Calculated properties

PBEsol+U+SOC gives the (110) surface of Gd2AgZn (P4/mmm) (10.1 Å film) a vacuum work function of 3.3 eV. DFT (LDA) gives a (110) slab of tetragonal Sc-V compound ScV2 (I4/mmm, tetragonal) (9.0 Å thin film) a vacuum work function of 4.2 eV. WC predicts that a (010) slab of monoclinic Co-Cu compound CoCu3 (C2/m, monoclinic) (7.4 Å thin film) has a vacuum work function of 4.2 eV. MS-PBEl predicts that a (10-10) slab of trigonal Sc-Ru-Ir compound Sc3Ru2Ir (P-3m1, trigonal) (11.7 Å thin film) has a vacuum work function of 3.6 eV. rev-vdW-DF2 gives a two-dimensional crystal of monoclinic PdZrWSe6 (palladium zirconium tungsten selenide) (Cm, monoclinic) (2 ML) (remark: doubtful) a vacuum work function of 5.6 eV. DFT (r2SCAN) gives the (100) surface of Y3GeTe2 (Immm) (4.2 Å film) a vacuum work function of 3.2 eV. DFT (PBEsol) predicts that the (11-20) surface of Au2GeSb (R-3m) (5.9 Å film) has a vacuum work function of 4.7 eV. SG4 gives a (100) slab of orthorhombic V5Ge (vanadium germanide) (Cmmm, orthorhombic) (10.3 Å thin film) a vacuum work function of 4.8 eV. optPBE-vdW gives a (10-10) slab of hexagonal Zr-Co-Ga compound ZrCoGa (P-62m, hexagonal) (19.8 Å thin film) a vacuum work function of 4.2 eV. TASK predicts that a (11-20) slab of hexagonal SrPdSb (strontium palladium antimonide) (P-6m2, hexagonal) (11.3 Å thin film) has a vacuum work function of 3.5 eV. r²SCAN+D3(BJ)-ATM gives the (10-10) surface of BaRh2In (P63/mmc) (8.0 Å film) a vacuum work function of 3.0 eV. hybrid DFT (HSE06) gives the (110) surface of Fe5Pt4Ni (Pmmm) (4.3 Å film) a vacuum work function of 4.6 eV. HSEsol predicts that the (101) surface of Sc2ZrCo3 (P4/mmm) (11.8 Å film) has a vacuum work function of 3.5 eV. BEEF-vdW gives a (100) slab of tetragonal GdAu2Si2 (gadolinium gold silicide) (I4/mmm, tetragonal) (8.5 Å thin film) a vacuum work function of 4.4 eV. r²SCAN+SOC predicts that a (100) slab of tetragonal LaRuGe (lanthanum ruthenium germanide) (P4/nmm, tetragonal) (4.3 Å thin film) has a vacuum work function of 3.3 eV. rev-vdW-DF2 predicts that the (110) surface of Ti3Ir (Fm-3m) (8.8 Å film) has a vacuum work function of 4.4 eV.